According to DFT-PBEsol, Sc2GaAlO6 in R3 has a ΔE_mix vs. R3 Ga3AlO6 and R3 Sc3AlO6 of 8.890 meV per atom.